aqueous Si(OH)3-H + F⁻ reaction (Si–H scission), associative pathway, 3 additional explicit waters, etchant concentration 1 mol/L by ωB97M-V/C-PCM//B3LYP-D4 (remark: this method missed its lab check) → relative Gibbs energy of the pre-reactive complex (25 °C, separated reactants as zero) 3.0 kJ/mol, first transition-state free energy referenced to the reactants at infinite separation (silicon–fluorine bond formation, 25 °C) 32.7 kJ/mol, Gibbs free energy at 25 °C of adduct intermediate Int1 referenced to the infinitely separated reactants 21.7 kJ/mol, relative free energy of TS2 at 25 °C (Si-H cleavage, separated reactants taken as zero) 67.7 kJ/mol, relative Gibbs energy ΔG of INT2 (bond cleaved, incoming group bound to the central atom, 25 °C, separated reactants as zero) 39.3 kJ/mol, relative Gibbs energy of the post-reaction complex (25 °C, separated reactants as zero) -66.5 kJ/mol
the reaction Al(CH3)3Cl* → Al(CH3)2Cl* + CH3* on Al/Rh-terminated RhAl(110) by rev-vdW-DF2 (remark: this method missed its lab check; a pose with a barely broken bond is lower) → activation energy from the adsorbed reactant 0.13 eV
corundum-type Ga2O3, Ga vacancy, charge state -3, free-carrier scattering neglected, directionally averaged by HSE06 (partly with r²SCAN force constants) + T-matrix and Boltzmann transport (remark: the same calculation in r2SCAN missed its lab check on dopants that give free carriers; the defect's scattering is probably a little low; the change in the bonds probably reaches beyond the atoms calculated; a lower structure may have been missed; this charge state may not be the stable one) → critical defect density nc for a 10% loss of lattice thermal conductivity (LTC) at 300 K 3.9e+19 cm⁻³, critical defect density nc for a 50% loss of lattice thermal conductivity (LTC) at 300 K 6.5e+20 cm⁻³
hydrogen-terminated silicon (111) with one Si-H bond per top-layer atom, etch step (*Si)GeF3 + HCl(g) → *SiH + GeClF3(g) (HCl breaking the last Ge-Si back bond), 1.15 nm² supercell by r²SCAN+rVV10 (remark: its k-points omit Γ, so the gap may be too wide) → E_LUMO of the reacted slab (E_vac = 0, any gas product removed) -3.62 eV
wz-GaN with V_N at the 180° DW on (21-30), IDB*-type boundary kinked every 2½ cells, advancing by displacement of its kinks, defect in the +3 charge state, 87 Å² of wall per defect by PBEsol on r²SCAN+rVV10 geometries (remark: not checked against measurements) → clean-wall barrier for an equal wall area 1.095 eV
the midpoint of the slip by 1/6[11-2] on (111) in a random fcc Cu0.917Pd0.083 alloy, without segregation by RPBE on r²SCAN geometries (remark: not checked against measurements) → generalised stacking-fault energy (GSFE) 151 mJ/m²
dried amorphous SiO2, with strained, exposed Si and 1.4 free OH per nm², reaction [C4H9S]* + MoCl5 → Cl* + [C4H9S]MoCl4 at a full inhibitor layer of butanethiol (bound by BuSH → C4H9S* + H*; 0.7 per nm²), 1.45 nm² cell by optB88-vdW//r²SCAN+rVV10 (remark: not checked against measurements; an unconfirmed saddle; one patch of a glass that a learned potential made; the slab has a lower form) → ΔETS (vs. separated reactants) -0.06 eV, Ea from the adsorbed state 0.92 eV
an isolated pair of neutral Pd and Lu atoms, lowest electronic state found, relative to the separate atoms by scalar-relativistic MP2 (remark: not checked against measurements) → energy relative to the separated atoms at R = 1.4 Å 28.28 eV, energy relative to the separated atoms at R = 1.5 Å 15.75 eV, energy relative to the separated atoms at R = 1.6 Å 7.877 eV, energy relative to the separated atoms at R = 1.8 Å -0.017 eV, energy relative to the separated atoms at R = 2 Å -2.827 eV, energy relative to the separated atoms at R = 2.2 Å -3.579 eV
Si(NH2)2F-NHSiH3 + H3O⁺ acid hydrolysis reaction in water (Si–N cleavage, silicon nitride cluster model), 1 further explicit water, etchant at 1 mol/L, associative path by r²SCAN-D4/SMD//B3LYP-D4 (remark: this method missed its lab check; with so few waters the separated reactants lie too high, so the etchant seems too reactive) → Gibbs energy ΔG at 25 °C of the third intermediate (an adduct) referenced to infinitely separated reactants -117.1 kJ/mol, G_rel of the 4th TS (Si–N bond-breaking step, 25 °C, separated reactants as reference) -100.4 kJ/mol, relative Gibbs energy of the post-reaction complex (25 °C, separated reactants as zero) -132.8 kJ/mol
gas-phase reaction WCl5 + Si(OH)(OSiH3)3 → W(OH)Cl4 + SiCl(OSiH3)3, second reactant: a molecular model of a lone silanol; surface modeled: silica by ωB97X-D3(BJ) → activation entropy ΔS‡ at 298 K and 1 bar for the doublet pathway from isolated reactants -234.8 J/(mol K), ΔZPVE from the separated reactants to the doublet TS 7.1 kJ/mol
thermal ALD of ruthenium on Ru(0001) with RuCl4 as the precursor, followed by NH3 and then H2, doses: 10 Pa for 2 s then 100 Pa for 10 s then 100 Pa for 10 s, with 5 s purges by a mean-field microkinetic model on optB88-vdW//rev-vdW-DF2 (worse than guessing on published processes) (remark: this model missed its lab check) → onset temperature of the ALD window in a scan from 50 to 400 °C 150 °C, top of the ALD temperature window over a 50 to 400 °C sweep 225 °C
bixbyite In2O3, N substituting for O neighboring Ge substituting for In, charge +1, spin 1/2, on the In site with 6 O at a mean 2.18 Å, about C1 symmetry, nucleus: In with 6 O at 2.12 to 2.29 Å, 4.06 Å from the atom with the most spin by PBEsol on HSE06 geometries (remark: this charge is never the stable one) → site spin magnetisation (Voronoi-cell integration) 0.000 electrons
fluorinated monoclinic ZrO2(-111), with 18.0 F per nm², etch step *ZrF4 + *O + HF(g) + H2O(g) → *ZrF4-F + *O-H + H2O(g) (HF splitting its H-F bond over ZrF4 and O, with H2O as the proton's relay), at a site with one Zr that starts bonded to O at 1.97, O at 1.99, O at 2.24, F at 2.02, F at 2.07, F at 2.16 and F at 2.36 Å, 1.33 nm² cell by r²SCAN+rVV10 (remark: the surface is metastable, as it has a lower form) → shift in the out-of-plane dipole per cell relative to the pre-step surface (positive toward vacuum, after reaction and loss of any volatile product) -0.10 e Å
monoclinic HfO2, Na substituting for Hf, charge state -3, free-carrier scattering neglected, directionally averaged by PBEsol (partly with r²SCAN force constants) + T-matrix and Boltzmann transport (remark: the same calculation in r2SCAN missed its lab check on dopants that give free carriers; the defect's scattering is probably a little low; the host's anharmonic force constants fit less well than usual) → critical defect density nc for a 10% loss of lattice thermal conductivity (LTC) at 300 K 3.6e+19 cm⁻³, critical defect density nc for a 50% loss of lattice thermal conductivity (LTC) at 300 K 5e+20 cm⁻³
a-Al2O3 with chemisorbed Mo(NMe2)3 (OH: 7.2 nm⁻², bound through O, formed from Mo(NMe2)4 + O-H* with HNMe2 released), reaction Mo(NMe2)3* + H2 → MoH(NMe2)2* + HNMe2, 1.11 nm² supercell, gas pressure 10 Pa by transition-state theory on r²SCAN+rVV10 (remark: not checked against measurements; a spin crossing wasn't calculated; a structure isn't fully relaxed; its electronic state is in doubt; one patch of a glass that a learned potential made; the path was followed in a higher electronic state; the precursor's own reaction is doubtful; the slab has a lower form) → base-10 logarithm of the per-site net rate in s⁻¹ at 150 °C, assuming no competing reactions -4.1, base-10 logarithm of the per-site net rate in s⁻¹ at 250 °C, assuming no competing reactions -2.8, base-10 logarithm of the per-site net rate in s⁻¹ at 350 °C, assuming no competing reactions -1.9, base-10 logarithm of the per-site net rate in s⁻¹ at 450 °C, assuming no competing reactions -1.2
gaseous WO(OMe)2, name: dimethoxooxotungsten by binary-encounter-Bethe (BEB) theory on Hartree-Fock orbitals with an ωB97M-V threshold (remark: not checked against measurements; Hartree-Fock's electronic state may differ from DFT's) → peak total electron-impact ionisation cross-section 14.3 Å², electron impact energy at maximum σ_ion 84 eV
4H-SiC, Co in an interstitial position, 4H polytype, charge +1, spin 1, about C3v symmetry, nucleus: Si with 4 C at 1.87 to 1.88 Å, 3.96 Å from the atom with the most spin, mean of 3 alike by HSE (remark: the isotropic part lacks core polarization) → ²⁹Si isotropic hyperfine coupling constant -16.6 MHz, axial component b of the ²⁹Si hyperfine tensor (A∥ = a + 2b) -1.85 MHz
cubic GaAs, Ti in an interstitial position, lowest formation energy configuration for each q by HSE → relaxation volume for q = +2, EF at the VBM 15.9 Å3, relaxation volume of the defect with charge +2, electron chemical potential at the CBM 53.4 Å3, rate of change of the formation energy with equibiaxial tensile strain in (001), charge +2, Fermi level at the top of the valence band -82 meV/%, dE_f/dε for uniaxial stress ∥ [110] (ε > 0 in tension, q = +2, EF = E_VBM, min. over orientations) -43 meV/%, max. dE_f/dε over orientations (uniaxial stress ∥ [110], tensile ε > 0, q = +2, EF = E_VBM) -38 meV/%
indium and tantalum co-doped o-Hf0.5Zr0.5O2 (Pbcn), dopant contents 6.25% In and 6.25% Ta of cation sites, σ = 0, single SQS configuration, Hf14Zr14In2Ta2O64 by LDA (remark: not checked against measurements) → shortest lattice parameter of the pseudocubic cell 4.930 Å, intermediate edge length of the pseudocubic cell 5.132 Å, longest pseudocubic lattice parameter 5.595 Å
the aqueous cleavage of the Si-N bond of Si(NH2)2F-NHSiH3 (a cluster model of silicon nitride) by H2F3⁻, 3 further explicit waters, etchant at 1 mol/L, associative path by PBE0-D3(BJ)/SMD//B3LYP-D4 (remark: this method missed its lab check) → relative Gibbs energy of the post-reaction complex (25 °C, separated reactants as zero) -67.6 kJ/mol
porous methylated silica glass (SiCOH) containing two CH3 groups per three Si (modeled by Si27C18O45H54), reaction Si-O + H2 → Si-H + H-O of one molecule with one Si-O bond, one site picked for a low-lying TS, d(Si–O) = 1.62 Å, ∠Si–O–Si = 136°, attacked Si bound to 3 O + 1 C, leaving O to 2 Si by PBE0-D3(BJ) on r²SCAN+rVV10 geometries (remark: the same calculation in r2SCAN+rVV10 missed its lab check on reaction energies; the glass is a bond-switching model) → energy of the product minus that of the free molecule plus the empty glass 1.16 eV
decomposition of adsorbed cyclo[C(CO)CHCHCHCH] to adsorbed cyclo[CCHCHCHCH] and adsorbed CO on Rh(211) by r²SCAN+rVV10//rev-vdW-DF2 (remark: the same calculation in rev-vdW-DF2 missed its lab check; the slab's lower magnetic state isn't used) → activation energy from the adsorbed reactant 0.71 eV, transition-state level on the energy profile, with the gas-phase reactant as zero -3.58 eV
Al in place of one Cu atom 2.5 Å below the Cu(110) surface by r²SCAN+rVV10 on rescaled rev-vdW-DF2 geometries (remark: the same calculation in rev-vdW-DF2 missed its lab check on pure metals) → E_sub (Al replacing Cu, solid Al and Cu as references) -0.74 eV, seg. energy (ref. like site at depth 3.7 Å, negative favors this site) -0.05 eV
Ti(CH3NCH2)* dissociation to Ti* + CH3NCH2* over N/Ti-terminated TiN(100) by optB88-vdW//rev-vdW-DF2 (remark: this method puts whole depositions too far uphill) → ΔE_rxn (species adsorbed separately) 1.57 eV
amorphous TiO2 surface with an OH density of 4.1 nm⁻², reaction O-H* + RuCpEt(CO)2 → O-RuEt(CO)2* + CpH (RuCpEt(CO)2 = dicarbonyl(cyclopentadienyl)(ethyl)ruthenium), 1.46 nm² surface unit cell by r²SCAN+rVV10 (remark: this method missed its lab check on barriers; a higher saddle may lie on the way; one patch of a glass that a learned potential made) → Ea from the adsorbed state 1.26 eV, ΔETS (vs. separated reactants) 0.30 eV
gas-phase oxidative addition Ir(C2H4)Cp + CH3CH2I → Ir(C2H4)(C2H5)CpI by ωB97M-V//ωB97X-D3(BJ) (remark: this method missed its lab check on activation energies; backside and radical paths weren't searched) → activation enthalpy at 298 K relative to the separated reactants on the singlet surface 13.4 kJ/mol
Ag (Fm-3m), interstitial O, most stable site, O next to 6 Ag, O taken from O2 gas by r²SCAN+rVV10 on rescaled r²SCAN geometries (remark: the same calculation in r2SCAN missed its lab check on heats of solution) → energy of solution ΔE_sol (ZPE not included) 0.01 eV, zero-point-corrected dissolution energy (zero-point term from r²SCAN) 0.02 eV
Ca3Ni4Ga4 (I-43m) by r²SCAN → unit cell dimension a 7.327 Å
nonpolar orthorhombic Pbcn HfO2 co-doped with 6.25 cat.% Y and 3.12 cat.% Ti and charge-compensated by vacancies on 1.56% of the oxygen sites, σ = 0, single SQS configuration, Hf29Y2TiO63 by r²SCAN+rVV10 (remark: not checked against measurements) → shortest lattice parameter of the pseudocubic cell 4.945 Å, intermediate edge length of the pseudocubic cell 5.211 Å, longest pseudocubic lattice parameter 5.677 Å
CH3Cl* → CH3* + Cl* on W(110) by rev-vdW-DF2 (remark: not checked against measurements) → ΔE_rxn (species adsorbed separately) -2.43 eV
reaction Ir(EtCp)(cod)* → Ir(cyclo[CCH2CH2CHCHCH2CH2CH])(EtCp)* + H* on Ir(111) precovered with 1.2 (EtCp) per nm², 1.61 nm² cell, cod: 1,5-cyclooctadiene by RPBE//rev-vdW-DF2 (remark: any barrier to entering the layer is left out) → transition-state level on the energy profile, with the gas-phase reactant as zero 1.86 eV
gas-phase dissociative ionization e⁻ + SiMe(vinyl) → Si(vinyl)⁺ + CH3 + 2 e⁻ by B2GP-PLYP-D3(BJ)//ωB97X-D3(BJ) (remark: not checked against measurements) → minimum energy thermochemically required for the reaction at 0 K 9.84 eV